DFT results

| formula | system | theory | remark | log10 of the uptake rate ratio of Ru(0001) to SiOCH at 250 °C | log10 of the uptake rate ratio of Ru(0001) to SiOCH at 350 °C |
|---|---|---|---|---|---|
| bare Ru(0001) versus methylated amorphous SiO₂ (SiOCH model) with 2.8 Si-CH₃ per nm² and 1.4 OH per nm² | initial uptake of (2,4-dimethylpentadienyl)(ethylcyclopentadienyl)ruthenium after the inhibitor trimethoxy(propyl)silane (100 Pa; a layer with a one-molecule gap in each cell wherever it stays), precursor at 10 Pa | transition-state theory on rev-vdW-DF2//r2SCAN+rVV10 (no better than guessing on published processes) | this method missed its lab check on sticking probabilities; first steps on ideal surfaces, not a film's selectivity; one patch of a glass that a learned potential made; the slab may have a lower form; this approach missed its lab check on selectivity; uptake on SiOCH may be too low | 10.9 | 9.7 |